θ-aluminium oxide, N_O-Hf_Al associate, charge state -1, S = 1/2, at the Al site coordinated by 6 O (average distance 1.93 Å) and the O site coordinated by 4 Al (average distance 1.93 Å), approximately Cs symmetry by PBEsol on HSE06 geometries → N↑ − N↓ summed over all Al atoms 0.29 electrons, N↑ − N↓ summed over all Hf atoms 0.32 electrons, N↑ − N↓ summed over all N atoms 0.00 electrons, N↑ − N↓ summed over all O atoms 0.39 electrons
monoclinic HfO2 (P21/c), vacancy of Hf next to a vacancy of O, on the O site with 3 Hf neighbours at a mean 2.08 Å, net spin 0 μB at charge 0 and 1 μB at charge -1, in a metastable form at charge 0 by HSE06 (remark: one charge is never the lowest (negative U); one vibration describes it poorly; from an extrapolated curve; such values missed their lab check) → Huang–Rhys factor in charge state 0, starting from the geometry of charge state -1 35